First-principles data

(100) Ag2CuSn surface [Pmn21], 6.9 Å thick film | GGA-PBE | work function φ: 4.46 eV
(001) CrB-type CaSi surface, 3.9 Å thick film | GGA-PBE | work function φ: 2.84 eV
CaCu2Si2 [I4/mmm], (100) surface, 4.1 Å film | DFT-LDA | work function φ: 4.00 eV
(110) Hf2MnCo surface [P4/mmm], 4.4 Å thick film | GGA-PBEsol (remark: doubtful) | work function φ: 4.01 eV
rutile WO2 [P42/mnm], (100) surface, 7.5 Å film | GGA-PBE | work function φ: 6.02 eV; vs measured: WO2 (P21/c): work function = 4.95 eV
(010) La2HgPbSi2 surface [Imm2], 4.6 Å thick film | GGA-PBEsol | work function φ: 2.91 eV
ZrTiSe4 [P2/m], sheet, 1 layer | r2SCAN+SOC | work function φ: 5.46 eV
(001) θ-CuGa2 surface, 5.8 Å thick film | rSCAN | work function φ: 4.60 eV
1T-PtSSe, 2D sheet, 3-layer slab | GGA-PBEsol (remark: doubtful) | work function φ: 5.44 eV
NaAlSi, (100) film, about 8 Å thick, with Mg for the outermost Al | GGA-PBEsol | work function φ: 3.71 eV
(010) PtNiGe2 surface [Pmc21], 17.9 Å thick film | GGA-PBEsol | work function φ: 4.80 eV
(010) MnP-type PtGe surface, 7.5 Å thick film | optB88-vdW | work function φ: 4.95 eV